{"compound": "ZrP2", "space_group": "Pnma", "system": "(010) surface, 7.0 Å film", "method": "PBEsol", "mean distance to the nearest neighbour [Å]": 2.437, "distance between the film's outermost nuclei [Å]": 5.498, "shortest distance between two atoms [Å]": 2.275}
{"compound": "Na2CoRuO4", "space_group": "C2/m", "system": "(010) surface, 6.1 Å film", "method": "PBE", "remark": "doubtful", "density of states within about 0.2 eV of the Fermi level [states/eV per atom]": 0.390}
{"compound": "TiFeB2 (1 0 0) surface", "space_group": "Pmn21", "system": "film thickness 9.1 Å", "method": "PBE", "remark": "not the ground state", "surface energy [J/m²]": 3.0}
{"compound": "SrPbCl4", "system": "thin (11-20)-oriented layer, ~8 Å thick ({110} of the parent cubic lattice), outermost Pb replaced by Ca", "method": "PBE0@PBE", "calculated smallest direct gap [eV]": 6.050}
{"compound": "TiCuAl4", "space_group": "Cmmm", "system": "V_Al⁰ defect (site 3 of 5), supercell size: 24 atoms", "method": "r2SCAN", "density of states within about 0.4 eV of the Fermi level [states/eV per atom]": 0.381}
{"compound": "HfSnS2Se2", "system": "two-dimensional structure", "method": "vdW-DF-C09", "remark": "doubtful", "density of states within about 0.4 eV of the Fermi level [states/eV per atom]": 0.151}
{"compound": "NbPS (0 0 1) surface", "space_group": "Immm", "system": "film thickness 6.0 Å", "method": "optB88-vdW", "density of states within about 0.2 eV of the Fermi level [states/eV per atom]": 0.483}
{"compound": "TiTaSi4 (1 1 0) surface", "space_group": "C2/m", "system": "film thickness 3.4 Å", "method": "PBEsol", "density of states within about 0.2 eV of the Fermi level [states/eV per atom]": 0.827}
{"compound": "ordered Ga0.5Al0.5P", "space_group": "R3m", "method": "PET-OMat-S (machine-learned potential)", "volume [Å³ per atom]": 21}
{"compound": "TaWGe2Si2 (1 0 0) surface", "space_group": "C2/m", "system": "film thickness 8.2 Å", "method": "PBE", "density of states within about 0.2 eV of the Fermi level [states/eV per atom]": 0.683}
{"compound": "Li2Ag4SnGe", "space_group": "R-3m", "system": "Ge_Li⁰ defect, supercell size: 32 atoms", "method": "PBE", "remark": "doubtful", "density of states within about 0.4 eV of the Fermi level [states/eV per atom]": 0.262}
{"compound": "Sn2GeSeTe2", "space_group": "P3m1", "system": "(11-20) surface, 4.3 Å film", "method": "PBEsol", "electron affinity [eV]": 3.8}